{"compound": "HfO2", "space_group": "P42/mnm, No. 136", "system": "in the VO2 lattice", "method": "HSE06", "computed VBM–CBM gap [eV]": 5.66, "experiment": "unstrained HfO2 (phase not stated): band gap = 5.9 eV"}
{"compound": "β-Sn3N4", "method": "PBE0", "computed VBM–CBM gap [eV]": 2.10, "experiment": "Sn3N4 (γ, spinel, Fd-3m): band gap = 1.55 eV"}
{"compound": "SnPbSSe", "space_group": "R3m, No. 160", "method": "GW (G₀W₀@PBE)", "computed VBM–CBM gap [eV]": 0.23}
{"compound": "PbZrO3", "space_group": "Amm2, No. 38", "system": "(100) plane strained biaxially by +1.5%", "method": "HSE06@PBE", "computed VBM–CBM gap [eV]": 3.65}
{"compound": "wurtzite AlSb", "method": "WC", "computed VBM–CBM gap [eV]": 0.98, "experiment": "AlSb (phase not stated): band gap = 1.6 eV (indirect, conduction minimum near X)"}
{"compound": "In2AlP3", "space_group": "P3m1, No. 156", "method": "HSE03", "computed VBM–CBM gap [eV]": 1.91}
{"compound": "HfTiO4", "space_group": "Cm, No. 8", "system": "(010) plane strained biaxially by +1%", "method": "PBE", "computed VBM–CBM gap [eV]": 3.02, "experiment": "HfTiO4 (orthorhombic, Pbcn): optical gap = 3.42 eV (film, annealed, indirect allowed transition, XPS Hf:Ti 0.38:0.62, optical absorption)"}
{"compound": "Ge2HfZrO6", "space_group": "P4/mmm, No. 123", "system": "in the Ge2HfTiO6 lattice", "method": "PBE", "computed VBM–CBM gap [eV]": 1.54}